Within HSE06 + SOC, the junction between In0.5Ga0.5P and In0.5Al0.125Ga0.375As0.8125P0.1875, (001) orientation, at the in-plane lattice constant of GaAs is found to have an electron barrier from In0.5Ga0.5P into In0.5Al0.125Ga0.375As0.8125P0.1875 of -0.341 eV, a hole barrier from In0.5Ga0.5P into In0.5Al0.125Ga0.375As0.8125P0.1875 of -0.472 eV, a calculated band gap of In0.5Ga0.5P of 1.94 eV and a calculated band gap of In0.5Al0.125Ga0.375As0.8125P0.1875 of 1.13 eV.